DFT results

[DFT-r2SCAN] Pb17PtZr6Ti12O54 (Pm): calculated band gap = 2.46 eV
[DFT-r2SCAN] Co18Au20Ge3 (I4/mmm): volume = 14.5 Å³ per atom
[r2SCAN+D4] GaGe2Si15Te2(001) slab (Cmc2_1): surface energy = 0.10 J/m²
[DFT-r2SCAN] alpha-TiAu: density = 12.08 g/cm³, cohesive energy = 4.52 eV/atom, states at Fermi level = 0.506 per eV per atom
[DD-r2SCANH with spin-orbit coupling] Mo3S8 (P3m1): excess of the least direct gap over the band gap by DD-r2SCANH = 0.00 eV
[DFT-PBEsol] Ba3NiNb2O9 (P63/mmc): volume = 13.7 Å³ per atom
[DFT-HSE06] CuBe2InTe4 (I-4): calculated least direct gap = 1.80 eV, calculated band gap with spin-orbit coupling = 1.40 eV
[HSEsol] WBSe3 (R3m): calculated least direct gap = 2.21 eV, calculated band gap with spin-orbit coupling = 1.62 eV, density = 7.55 g/cm³, energy above competing phases = 8 meV/atom